Calculated properties

periclase (magnesia), N-for-O substitution complexed with a Na-for-Mg substitution, charge 0, spin 1, about C2v symmetry, nucleus: Mg with 5 O at 1.99 to 2.09 Å and 1 N at 2.19 Å, 2.19 Å from the atom with the most spin | PBEsol on HSE06 geometries | quadrupole coupling eQVzz/h of ²⁵Mg: 0.62 MHz | net spin on the atom (in its Voronoi cell): 0.026 electrons